We ran GGA-PBEsol on a neutral Nb vacancy (14-fold site) in martensitic NbCo2Sn (32-atom cell, from the pure elements) and found that its defect formation enthalpy ΔH_f is 1.1 eV.
We ran PET-OMat-S (machine-learned potential) on neutral antisite Pu on the Al sublattice in PuAl3 [Pm-3m] (32-atom cell, Pu-rich) (remark: not the ground state) and found that its defect formation enthalpy ΔH_f is 0.0 eV.
When a neutral N vacancy (site 3 of 3) in In2Al3N5 [I-4m2] (50-atom cell, from the pure elements) is calculated with LDA (remark: doubtful: it includes the strain energy of another functional's geometry), the defect formation enthalpy ΔH_f is 3.4 eV.
We ran MACE-MPA-0+D3(BJ) (machine-learned potential) on neutral antisite Sb on the Ga sublattice (site 5 of 8) in Ga8PAs4Sb3 [Cm] (32-atom cell, from the pure elements) and found that its defect formation enthalpy ΔH_f is 1.3 eV.
We ran BEEF-vdW on neutral O at an interstitial site in Hf3Cu2Zn9 [C2/m] (28-atom cell, from the pure elements) (remark: doubtful: it includes the strain energy of another functional's geometry) and found that its defect formation enthalpy ΔH_f is -2.8 eV.
When a neutral Fe vacancy in TaFe2Sn [Fm-3m] (32-atom cell, from the pure elements) is calculated with GGA-PBEsol (remark: not the ground state; doubtful), the defect formation enthalpy ΔH_f is 0.1 eV.
We ran r²SCAN on a neutral Cl vacancy (next to 1 Fr and 5 Tl) in FrTl2Cl3 [I4/mmm] (30-atom cell, from the pure elements) and found that its defect formation enthalpy ΔH_f is 3.5 eV.
We ran GGA-PBEsol on a neutral Zr vacancy in HfZrTi4N6 [P3m1] (48-atom cell, from the pure elements) and found that its defect formation enthalpy ΔH_f is 3.1 eV.